compound; symmetry; case; theory; ionization energy [eV]
Rb3YF6; I4/mmm, No. 139; (101) surface; DFT-r2SCAN; 6.41
KNa2CuO2; I4mm, No. 107; (110) surface; DFT-r2SCAN; 1.88
Na2ICl; R-3m, No. 166; (10-14) surface; r2SCAN+rVV10; 5.69
β-Ga2O3; C2/m; (100) surface; r2SCAN+rVV10; 7.34
CuIn2AsTe2; I-4m2, No. 119; (001) surface; r2SCAN+rVV10; 4.89
Cu10Hg3Zn2Sn5S20; C2, No. 5; (001) surface; DFT-r2SCAN; 5.09
chalcopyrite copper aluminum selenide; -; (110) surface; r2SCAN+rVV10; 5.51
Bi5PS6; C2/m, No. 12; (20-1) surface; DFT-r2SCAN; 4.82